Compound; Symmetry; System; Functional; Remark; Result
polar orthorhombic (Pca21) ZrO2 with La on 6.25% of the cation sites and F on 3.12% of the anion sites; -; 0 GPa, Zr30La2O62F2 quasirandom supercell, single configuration; r2SCAN+rVV10; not checked against measurements; "Hill bulk modulus 200 GPa; Hill shear modulus 98 GPa"
step in which adsorbed CH2CHCHCHO and adsorbed O react to give adsorbed CH2CHCHCO and adsorbed OH on Ir(211); -; -; rev-vdW-DF2; not checked against measurements; reaction energy (each species adsorbed separately) 0.31 eV
InGaZnO4 (amorphous); -; "O atom (bonded to 2 In, 1 Ga and 1 Zn; 3.26 Å from the defect) (the higher in coupling of 2 such) at an O vacancy holding two H (charge +2; as one H on metal and a hydroxyl; the missing O was bonded to 1 Ga and 3 Zn; nearest metals Zn at 1.8 Å, Zn at 1.9 Å, Zn at 2.7 Å, Ga at 3.1 Å and In at 3.4 Å)"; HSE06 on r2SCAN geometries; "such values missed their lab check; a learned potential made the glass"; quadrupole coupling C_Q of ¹⁷O 2.90 MHz
process LuS(g) + e⁻ → Lu(g) + S⁺(g) + 2e⁻; -; -; B2GP-PLYP-D3(BJ)//ωB97X-D3(BJ); "not checked against measurements; includes a large, rough spin-orbit shift; an atom's spin-orbit lowering may be too small"; thermochemical threshold energy at 0 K 15.51 eV
single interstitial Pb atom in a-Si3N4; -; E_F = (E_VBM + E_CBM)/2; PBEsol on r2SCAN geometries; "not checked against measurements; a learned potential made the glass; no lower charge was tried; the guest binds to a flaw of the glass in some cells"; most stable charge state 0.00 e
Ti(HCl)(NH)* formation from Ti(NH2)Cl* on N/Ti-terminated TiN(100); -; -; optB88-vdW//rev-vdW-DF2; this method puts whole depositions too far uphill; reaction energy (each species adsorbed separately) 3.07 eV
single Zn adatom on a pseudomorphic Zn monolayer on Cu(100); -; -; DFT (PBEsol); "the same calculation in r2SCAN+rVV10 missed its lab check on metal adatoms; the added element's arrangement is assumed"; adsorption energy from the free atom (negative if bound) -0.977 eV
clean GaAs(001)-β2(2×4); -; reaction GaCl(g) → GaCl* (adsorption of a growth species), 2.55 nm² simulation cell; rev-vdW-DF2//r2SCAN+rVV10; not checked against measurements; adsorption energy (negative if bound) -1.17 eV
zinc-blende ZnS(110), with one H2S for each top Zn, a third of them split into SH and H; -; "band of the S-H stretch of SH bonded to Zn (mixed with the S-H stretch of SH2 bonded to Zn; the higher in wavenumber of 2 such; one mode per cell), 1.2 nm² cell"; DFT (PBEsol); -; mean length of the stretching bonds 1.358 Å
amorphous Al2O3 with 7.2 OH per nm²; -; "trimethylaluminium adsorbed on a full inhibitor layer of acetic acid (bound by AcOH + OH* → C2H3O2* + H2O; 5.4 per nm²), 1.11 nm² cell, gas at 10 Pa"; transition-state theory on HSE06-D3(BJ)//r2SCAN+rVV10; "not checked against measurements; one patch of a glass that a learned potential made; the reference layer relaxed to a lower form; the slab has a lower form; with estimated vibrations"; log10 of the equilibrium fractional coverage by the intact molecule, ignoring reactions (250 °C) -2.5
SiO2; -; recoiling O atom, α-quartz structure, bonded to 2 Si, 180-atom cell at 0 K, kicked about 3° off [000-1], 45° from pointing at a bonded neighbour, on a line that passes 1.2 Å from the Si atom 1.1 Å ahead, one trajectory after a recoil of 20.6 eV; r2SCAN molecular dynamics; -; "distance of the struck atom from its site (at 2.9 fs) 0.45 Å; distance of the struck atom from its site (at 3.67 fs) 0.56 Å; distance of the struck atom from its site (at 6.14 fs) 0.88 Å; distance of the struck atom from its site (at 8.76 fs) 1.19 Å; distance of the struck atom from its site (at 12.53 fs) 1.61 Å; distance of the struck atom from its site (at 19.43 fs) 2.22 Å"
monoclinic HfO2; P21/c; Re on Hf's site, net spin 0 μB at charge -3 and 1 μB at charge -4, in a metastable form at charge -3; r2SCAN meta-GGA; "one charge is never the lowest (negative U); a lower electronic state was found; this method missed its lab check"; "transition level above valence band (-3/-4) 3.48 eV; transition level below conduction band (-3/-4) 1.11 eV"
carbon; Fd-3m; Br interstitial defect, at the energy minimum of the migration path; DFT (PBEsol); the same calculation in r2SCAN missed its lab check; "lowest principal value of the elastic dipole (positive if it expands the crystal) (charge +1, Fermi level at the valence band top) 46.2 eV; middle principal value of the elastic dipole (positive if it expands the crystal) (charge +1, Fermi level at the valence band top) 48.3 eV; highest principal value of the elastic dipole (positive if it expands the crystal) (charge +1, Fermi level at the valence band top) 98.8 eV"
reaction of adsorbed cyclo[CH(O)CHCH2CH2CHCH] with adsorbed O to adsorbed cyclo[CH(O)CHCH2CHCHCH] and OH on Rh(211); -; -; r2SCAN+rVV10//rev-vdW-DF2; "the same calculation in rev-vdW-DF2 missed its lab check; the slab's lower magnetic state isn't used"; activation barrier from the separately adsorbed reactants 1.01 eV
4H-silicon carbide; P63mc; H–O defect pair (H_i–O_i), 4H polytype, charge 0, spin 1/2, about C1 symmetry, nucleus: Si with 3 C at 1.83 to 1.89 Å and 1 O at 1.87 Å, with the most spin; HSE06 hybrid DFT; "this charge is never the stable one; the isotropic part lacks core polarization"; "principal ²⁹Si hyperfine value (smallest in size) -14.5 MHz; principal ²⁹Si hyperfine value (middle in size) -14.7 MHz; principal ²⁹Si hyperfine value (largest in size) -90.7 MHz"
second transition state in the aqueous cleavage of the Si-N bond of SiF-NH at a corner of the cage Si4(NH)6, whose other corners bear H (a cluster model of silicon nitride) by HF; -; "3 further explicit waters, etchant at 1 mol/L, associative path; at this point: Si-N breaks"; ωB97M-V/SMD//B3LYP-D4; -; "Si-N Wiberg bond order (bond to the leaving group) 0.19; intrinsic atomic orbital charge on the central Si 1.90 e; intrinsic atomic orbital charge on the leaving N -0.99 e"